With r2SCAN, we obtain for ZrRuIr6 (P4/mmm) a volume per atom of 14.8 Å³ per atom.
Calculations on Ta2W2O11 (R-3m) with r²SCAN+D3(BJ) yield a volume per atom of 15.4 Å³ per atom.